First-principles data

DFT (r2SCAN) run on RuZrCa2O6 (space group P2_1/c, monoclinic) finished: product of resistivity and electron mean free path along the least favourable axis = 321 ×10⁻¹⁶ Ω m², transport spin polarization P_t = -100 %
r2SCAN+rVV10 run on AlCd2AgSe4 (space group I-42m, tetragonal) finished: second-order elastic constant C11 = 72.2 GPa, second-order elastic constant C12 = 51.4 GPa, second-order elastic constant C13 = 51.3 GPa, second-order elastic constant C33 = 65.6 GPa, second-order elastic constant C44 = 22.3 GPa, second-order elastic constant C66 = 23.0 GPa
r2SCAN+rVV10 run on C25H32N2O7 (space group P1) finished: mean Bader basin volume V_Bader of C = 8.4 Å^3, mean Bader basin volume V_Bader of H = 6.7 Å^3, mean Bader basin volume V_Bader of O = 14.6 Å^3, mean Bader basin volume V_Bader of N = 13.7 Å^3
r2SCAN+U run on BaNiC2O6 (space group R-3, rhombohedral) finished: DOS effective mass m_d* of the conduction band = 11 m₀, CB effective density of states at room temperature = 8.5e+20 cm⁻³, energy difference from the first conduction band to the next with the same spin = 0.15 eV, hole mass = 4.1 m₀, m*_DOS,h = 6.9 m₀, VB effective density of states at room temperature = 4.5e+20 cm⁻³
DFT (r2SCAN) run on Sr6Ag5In (space group Immm) finished: real part ε_1 of the complex permittivity for 633 nm light = -1.6, imaginary part of the relative permittivity at 633 nm = 5.7
hybrid DFT (HSE06) run on Rb3ScTa2O8 (space group P-3m1) finished: computed VBM–CBM gap = 5.89 eV
DFT (r2SCAN) run on L21 VMn2Si finished: mean Bader basin volume V_Bader of Mn = 11.3 Å^3, mean Bader basin volume V_Bader of V = 9.1 Å^3, mean Bader basin volume V_Bader of Si = 12.9 Å^3
hybrid DFT (HSE06) run on AlTcSi (space group P4/nmm, tetragonal) finished: computed minimum vertical gap between the valence and conduction bands = 1.65 eV, computed E_gap with SO coupling = 1.36 eV